Computed values

| Compound | Symmetry | System | Method | Surface energy per unit area [J/m²] |
|---|---|---|---|---|
| Na3HgBi intermetallic | P2_1/m | (011) facet | r²SCAN+rVV10 | 0.41 |
| Fe2Pt intermetallic | I4_1/amd | (116) facet | r²SCAN | 1.96 |
| Ga2Te5 | I4/m | (101) surface | r²SCAN+rVV10 | 0.43 |
| ZrNiGa | P-62m | (0001) surface, no spin | r²SCAN | 2.14 |